Simulation summary

At the r²SCAN level, the (131) surface of TiAlSi (space group Cmcm) shows a surface energy σ of 1.63 J/m^2. According to r²SCAN, the (010) surface of Ac4InTe3 (space group Cmmm) has a surface energy σ of 0.51 J/m^2. According to r²SCAN+rVV10, the (100) surface of orthorhombic perovskite CsSrCl3 has a surface energy σ of 0.35 J/m^2. At the r²SCAN level, the (112) surface of LuVO4 (space group Cmcm) shows a surface energy σ of 0.80 J/m^2.